AbA AbA-stacked MoSSe bilayer with the lower layer ordered S-Mo-Se and the upper layer Se-Mo-S, from the bottom (biaxially strained by +2%, stacking written from the bottom layer up, anion sites capitalized) was studied in DFT-LDA (remark: not checked against measurements), where its E − E(AbA BcB) equals 72.26 meV per unit cell and its vdW gap d_vdW (atomic plane to atomic plane) equals 3.813 angstrom.